compound  symmetry  theory  real part of the dielectric function at 633 nm  ε_2 at 633 nm
Cu2YCa  P4/mmm, no. 123  r²SCAN  -3.1  6.4
δ-TiH2  Fm-3m, no. 225  r²SCAN  -2.7  18
Pd2LaGe2  P4/nmm, no. 129  r²SCAN  -3.0  11
Sc2La3S7  C2/m, no. 12  r²SCAN  5.9  0.41
Y8Ge3AsS4  R-3m  r²SCAN  5.6  9.7
AlZn15Ag4  P4/mmm, no. 123  r²SCAN  -31  14
InZnIrRh  F-43m, no. 216  r²SCAN  0.03  18
Ni2RhSe4  P-1  r²SCAN  2.2  19